PET-MAD-S 1.6 (machine-learned potential) predicts that Hf3NbO8 (P-4m2) (ε_biax = +1.6% in the (110) plane) has a strain energy Es of 6.997 meV per atom and an average in-plane normal stress (+ tensile, − compressive) of 6.268 GPa.
SevenNet-0 (machine-learned potential) predicts that CsCl-type LiF has an E_f of -2.65 eV atom⁻¹. Measurements on LiF (Fm-3m) find a formation enthalpy of -147.45 kcal/mol (single crystal, 298.15 K).